Computed values

near-interfacial V_O in an amorphous HfO2/InGa3Zn2O8 bilayer, both layers amorphous, layer: amorphous HfO2, distance from interface 2: 3.0 Å, bonded atoms: 3 Hf by HSE06 hybrid DFT (remark: one site in one model; one charge is only metastable; not converged with the cell's size; a lower structure may be missing; this method missed its lab check; includes rebonding) -> energy of the vertical +1 → +2 charge transition level measured from the valence band edge of amorphous InGa3Zn2O8 2.31 eV, E(q = +2, geometry of q = +1) − E(q = +2, relaxed geometry) 1.78 eV, ΔQ (+2/+1) 16.6 amu^½ Å